Computed values

| Crystal | Symmetry | Functional | Result |
|---|---|---|---|
| KTl2BiCl6 | R-3 | r2SCAN+rVV10 | magnetic moment 0.00 μB per atom |
| GaOCl | Pca21 | r2SCAN+rVV10 | volumetric mass density 3.44 g/cm3; energy relative to the most stable decomposition products 2 meV atom⁻¹; E_coh per atom 4.20 eV/atom |